Computed values

Calculations on bare Nb(110) following nitrogen adsorption, 6.5 × 10¹⁴ cm⁻² N added (cell area 0.92 nm²) with r2SCAN+rVV10 (remark: a rebuilt layer, which a real surface needn't reach; from a provisional projection) yield a mean ICOHP per N–Nb bond, added N with 5 Nb neighbours of -3.94 eV and an avg. N-Nb bond order from ICOBI, added N on 5 Nb of 0.55.